DFT results

compound  space group  functional  remark  bulk modulus [GPa]  expt.
zinc-blende aluminum antimonide  -  PBE+D3(BJ)  -  55  bulk modulus 59.3 GPa (sphalerite, 300 K, from elastic constants, ultrasonic wave propagation)
In4Sb2AsP  #111  PBE+D3(BJ)  -  49  -
TiHfSrBaO6  #47  PBEsol+U  -  175  -
Zn5S3SeTe  #44  PET-MAD-S 1.6+D3(BJ) (machine-learned potential)  -  68  -
intermetallic CuAuIn2  #65  SevenNet-0 (machine-learned potential)  -  72  -
ZnCdHg2S4 (zinc cadmium mercury sulfide)  #111  DFT-PBEsol  -  65  -
cubic perovskite barium zirconate  -  PET-OMAD-S (machine-learned potential)  -  153  -
CaMg2AsN  C2/m  PET-MAD-S 1.6 (machine-learned potential)  -  53  -
BaNi2Bi2O8  R-3  MACE-MPA-0 (machine-learned potential)  doubtful: it relaxed to a cell whose proportions differ from the given one's by over 8%  54  -
KRb5F6 (potassium rubidium fluoride)  #12  PET-MAD-S 1.6+D3(BJ) (machine-learned potential)  -  34  -
CdHgSTe  R3m  PET-OMat-S (machine-learned potential)  -  38  -
CsRb3Pt2Cl12 (cesium rubidium platinum chloride)  #115  MACE-MPA-0 (machine-learned potential)  -  10  -